Calculated properties

Compound; Symmetry; Theory; Remark; Hole mass (harmonic mean over directions) [m_e]
orthorhombic O3SrZr; Pnma, orthorhombic; PBEsol; doubtful; 3.266